DFT results

La3Pd2Au3 (Cmcm) by DFT-r2SCAN => width of the photon-energy range with hyperbolic dispersion 0.00 eV, mean ε2 over 800–2500 nm (interband only, no Drude term) 39
Y8CP3S4 (R-3m) by DFT-r2SCAN => width of the photon-energy range with hyperbolic dispersion 0.00 eV, mean ε2 over 800–2500 nm (interband only, no Drude term) 3.1
PdRhMg6 (I4/mmm) by DFT-r2SCAN => width of the photon-energy range with hyperbolic dispersion 0.00 eV, mean ε2 over 800–2500 nm (interband only, no Drude term) 39
Zn2AgLa8 (C2/m) by DFT-r2SCAN => width of the photon-energy range with hyperbolic dispersion 0.00 eV, mean ε2 over 800–2500 nm (interband only, no Drude term) 54